DFT results

According to LDA on r2SCAN+rVV10 geometries, a slab model of the orthorhombic Pca21 HfO2 (001) surface (free-standing, 6 cation layers) (polar axis along c, 1×2 cell of 52 Å² with 2 Sm on Hf sites in the middle layers, 1 O vacancy, and 2 each of OH⁻ added on the positive face and H⁺ on the negative face) (remark: not checked against measurements; the doped film is only metastable) has a solution energy (taking up bixbyite Sm2O3 and giving off monoclinic HfO2) of -0.177 eV per Sm.